DFT results

tetragonal Cs2LiLuI6 (P4/mmm), P4/mmm-type order, 67% pairs of dissimilar atoms
functional: DD-r²SCANH
computed VBM–CBM gap: 4.80 eV

rhombohedral Li2MgC2O6 (R-3)
functional: MACE-MPA-0 (machine-learned potential)
formation enthalpy: -2.11 eV atom⁻¹